Computed values

Compound; Space group; Case; Functional; Remark; Result
TaNb10; C2/m; at 15 GPa; PET-OMat-S (machine-learned potential); -; average volume per atom 17 Å3/atom
CsNa2As; R3m; -; vdW-DF3-opt1; -; "average DOS within approximately ±0.2 eV of the Fermi level 0.304 states/eV per atom; avg. Fermi velocity vF 1.252 10⁵ m/s"
Mo2Ir3Au3; Pmmn; -; MACE-MPA-0 (machine-learned potential); -; minimum optical phonon frequency ω_min at the Γ point (imaginary modes negative) 62.68 cm^-1
Mn3Co; I4/mmm; -; PET-OMat-S (machine-learned potential); -; average volume per atom 11 Å3/atom
CoNiSi2; P21; +3.6% (010) biaxial strain, out-of-plane dimension fixed; BLYP; doubtful: the average over energy may be far from the value at the Fermi level itself, and can even change the other way; average DOS within approximately ±0.2 eV of the Fermi level 0.432 states/eV per atom
WMoSi4C6; P3m1; -; SevenNet-0 (machine-learned potential); -; B0 215 GPa
Pt2Se3; Cmcm; -; TASK; -; "R(589 nm) 33.84 %; extinction coefficient κ (λ = 589 nm) 1.433; refractive index at 193 nm 1.828; extinction coefficient κ (λ = 193 nm) 1.786"
Si2PN3; P21; -; evGW0@r2SCAN; -; "computed Eg (direct) 3.553 eV; median of the optical transition energies 7.704 eV"
BiSbSe3; C2/m; -; HSE; doubtful: it includes the strain energy of another functional's geometry; formation energy from the elements 0.1 eV per atom
Pb5STe4; R-3m; -; GGA-PBEsol; -; average volume per atom 32 Å3/atom
Pt3SeS3Te2; P3m1; P3m1 ordering, 17% unlike pairs; HSE06+D3(BJ); -; average DOS within approximately ±0.4 eV of the Fermi level 0.174 states/eV per atom
BiGaCl6; R-3; same cell size and shape as BiAlCl6; RS-DDH; -; computed band gap Eg 4.0 eV
NdMnOTe2; C2/m; -; PBEsol+DMFT; -; "largest long-lived d-shell local moment in the paramagnetic state 4.286 μ_B; instantaneous d-shell moment (maximum over sites) 4.355 μ_B"
NaGaW2O8; P-3m1; -; r2SCAN+rVV10; -; "photon energy at which the absorption coefficient reaches 10 μm⁻¹ 5.299 eV; R(589 nm) 10.08 %; refractive index at 589 nm 1.930; extinction coefficient κ (λ = 589 nm) 0.000; refractive index at 193 nm 2.004; extinction coefficient κ (λ = 193 nm) 0.984"
BaSrPt2Zn3; Cm; same cell size and shape as BaSrPt2Al3; GGA-PBEsol; -; average DOS within approximately ±0.2 eV of the Fermi level 0.507 states/eV per atom
ZnCdTe2; R3m; -; r²SCAN; -; average volume per atom 32 Å3/atom